Calculated properties

- rhombohedral Sc2GeTe (R-3m), (10-14) slab: the study of adsorption in HSE06+D4 (starting from r²SCAN's structures) adsorption energy of O by HSE06+D4 -0.89 eV
- orthorhombic La3Ga4 (Immm), (001) slab: the study of adsorption in HSE06+D4 (starting from r²SCAN's structures) adsorption energy of O by HSE06+D4 -1.67 eV